amorphous HfO2 with 6.7 OH per nm², tetrakis(tert-butoxo)hafnium adsorbed on a full inhibitor layer of (dimethylamino)trimethylsilane (bound by SiMe3(NMe2) + H* → SiC3H9* + C2H7N; 2.5 per nm²), less one molecule per cell,, 1.19 nm² cell | ωB97M-V//r2SCAN+rVV10 (remark: not checked against measurements; crowded by its periodic images; one patch of a glass that a learned potential made) | molecular adsorption energy (negative if bound) -1.43 eV
cubic gallium(III) phosphide, Co$_{Ga}$ defect, charge -1, 3 unpaired electrons, no free-carrier scattering, 1e20 defects/cm³, 300 K, relaxation-time approximation | HSE06 (partly with r2SCAN force constants) + T-matrix and Boltzmann transport (remark: the same calculation in r2SCAN missed its lab check on dopants that give free carriers; the defect's scattering is probably a little low; leaves out scattering by the defect's spin or reorientation; the change in the bonds probably reaches beyond the atoms calculated) | phonon frequency (below which 50% of the heat is carried) 2.0 THz | phonon mean free path (below which 50% of the heat is carried) 720 nm
H-covered Si(001)-2×1, with its top two layers of Ge, reaction H* + H* → H2(g) (recombinative desorption) at the two atoms of one dimer (Ge-H and Ge-H), 2.36 nm² cell | r2SCAN+rVV10 (remark: other bonds change too; the surface rearranged as it relaxed) | zero-point correction to the activation barrier -0.12 eV | zero-point correction to the reaction energy (to the separated products) -0.14 eV
reaction Si(OH)F$_2$-SiH$_3$ + OH⁻ (Si-Si cleavage, aqueous, Si cluster model), 3 further explicit waters, etchant at 1 mol/L, associative path | r2SCAN-D4/SMD//B3LYP-D4 (remark: this method missed its lab check; the change with temperature is unreliable) | log10 of the Eyring rate per bond in s⁻¹ (80 °C, 1 mol/L of etchant) 5.6
adsorbed layer of NH$_3$ on Al-terminated RuAl(100), 1.07 nm² cell | r2SCAN+rVV10//rev-vdW-DF2 (remark: not checked against measurements; at best metastable in rev-vdW-DF2; the program warned about an electronic state) | mean adsorption energy per adsorbate (negative if bound) (8.4 per nm²) -0.56 eV
the gas-phase dissociation W(tBu)Cl5⁻ → WCl5 + tBu⁻ | ωB97M-V//ωB97X-D3(BJ) (remark: not checked against measurements; far from the other functionals) | dissociation energy at 0 K 4.54 eV
the aqueous cleavage of the In-O bond of In(OH)2(H2O)-OIn(OH)2(H2O) (a cluster model of In2O3) by H2PO4⁻, 3 further explicit waters, etchant at 1 mol/L, an alternative to the lowest path found, a path on which the metal first binds the new group | r2SCAN-D4/SMD//B3LYP-D4 (remark: this method missed its lab check; rough, as a constrained structure stands in for a saddle; the metal has fewer neighbors than in many solids, so may react far more easily than its film; the metal may hold too few waters; ωB97M-V's barriers on metals are below measured ones; forms with a further bridge, which can be much lower, were left out) | Gibbs energy barrier at 25 °C (largest rise from the reactants or any minimum reached first) 45.9 kJ/mol
cubic rocksalt (B1) ZnO doped with scandium on 4.17% of the cation sites, charge-balanced by vacancies on 2.08% of the cation sites, stress-free, one quasi-random Zn45Sc2O48 cell | r2SCAN+rVV10 | effective coordination number of Sc 5.9 | mean bond length of Sc 2.112 Å | effective coordination number of Zn 6.0 | mean bond length of Zn 2.126 Å | effective coordination number of O 5.9 | mean bond length of O 2.125 Å
gaseous RuCpMe(CO)2 | PBE0-D3(BJ) | dipole moment 3.34 D | HOMO energy -6.70 eV | calculated HOMO-LUMO gap 6.02 eV | zero-point energy 365.3 kJ/mol | standard entropy at 298 K 435 J/(mol K) | harmonic wavenumber of the strongest infrared band 2067 cm-1
Heusler Cu$_2$ZrAl | RPBE + Boltzmann transport with electron-phonon scattering (remark: the same calculation in r2SCAN missed its lab check) | phonon-limited resistivity at 295 K 17.7 μΩ cm | electron mean free path at 295 K, as ρλ over the phonon-limited resistivity 7.15 nm
bare (010) surface plane of NiSi (Pnma indexing, shortest cell edge along b), tricarbonyl(trimethylenemethane)ruthenium adsorbed on a full inhibitor layer of aniline (bound by aniline → C6H6N* + H*; 2.7 per nm²), 1.13 nm² cell, gas at 10 Pa | transition-state theory on optB88-vdW//r2SCAN+rVV10 (remark: not checked against measurements; the slab has a lower form; with estimated vibrations) | log10 of the equilibrium fractional coverage by the intact molecule, ignoring reactions (250 °C) -5.1
β-Si$_3$N$_4$(10$\bar{1}$0) with NH$_2$ and NH coverages of 4.5 and 4.5 nm⁻², recoil ejection of Si(NH2) from the surface, kick along the outward normal to the group Si(NH2) as a whole, which has 3 Si-N bonds to the surface and whose Si lies 2.23 Å below the highest atom, 1.32 nm² cell at 0 K, one trajectory after a recoil of 18.95 eV | r2SCAN molecular dynamics | gain in potential energy (at 65.93 fs) 13.70 eV | gain in potential energy (at 79.98 fs) 14.79 eV | gain in potential energy (at 96.18 fs) 14.42 eV
amorphous Ga-Zn-O with Ga:Zn = 5:1, O atom (neighbours Ga at 1.89 Å (which has 3 O), Ga at 1.95 Å (4 O), Ga at 1.97 Å (6 O), Zn at 2.04 Å (4 O); 2.46 Å from the defect) at an O vacancy (charge +1; the missing O was bonded to 3 Ga and 1 Zn; nearest metals Ga at 1.7 Å, Ga at 2.1 Å, Ga at 2.1 Å, Zn at 2.7 Å and Ga at 3.5 Å) | DFT-r2SCAN (remark: a learned potential made the glass; this form is never the stable one in HSE06) | net s spin on the atom (in its PAW sphere) 0.006 electrons | net p spin on the atom (in its PAW sphere) 0.050 electrons
surface reaction Al(N(CH$_3$)$_2$)Br(ads) → Al(N(CH$_3$)$_2$)(ads) + Br(ads) on Al$_3$Sc(111) with Al/Sc termination | harmonic transition-state theory on optB88-vdW//rev-vdW-DF2 (remark: the same calculation in rev-vdW-DF2 missed its lab check on barriers) | log10 of the forward rate constant in s⁻¹ (200 °C) 9.6 | log10 of the forward rate constant in s⁻¹ (300 °C) 10.3 | log10 of the forward rate constant in s⁻¹ (400 °C) 10.9 | log10 of the backward rate constant in s⁻¹ (300 °C, per site at unit coverages) 11.1
gas-phase reaction SiH3(NSi2H6) → SiH3 + NSi2H6, NSi2H6: disilylamido | a collision-limit estimate on PBE0-D3(BJ) (remark: not checked against measurements) | log10 of an upper bound on the high-pressure rate constant in s⁻¹ (200 °C) -28.7 | log10 of an upper bound on the high-pressure rate constant in s⁻¹ (300 °C) -20.4 | log10 of an upper bound on the high-pressure rate constant in s⁻¹ (400 °C) -14.5
θ-TaN(0001), with a full layer of NH in the places of the next N, reaction N-H* + HfCl4 → N-HfCl3* + HCl, 0.89 nm² cell | rev-vdW-DF2//r2SCAN+rVV10 (remark: not checked against measurements; its electronic state is in doubt) | reaction energy (from the separated reactants to the adsorbed products) -1.23 eV | reaction energy (from the separated reactants to the separated products) -0.83 eV | desorption energy of the gaseous product 0.41 eV